PBEsol on r²SCAN+rVV10 geometries run on 8-formula-unit anatase TiO₂ cell containing 1 substitutional Sc_Ti and 1 interstitial Li_i, most stable configuration found, fully relaxed cell, P1 symmetry, ideal anatase axes with a ≤ b (remark: not checked against measurements; functionals give different space groups) finished: mean Born effective charge of Ti along a = 6.43 e, mean Born effective charge of Ti along b = 6.34 e, mean Born effective charge of Ti along c = 5.52 e, mean Born effective charge of Sc along a = 4.33 e, mean Born effective charge of Sc along b = 4.34 e, mean Born effective charge of Sc along c = 4.15 e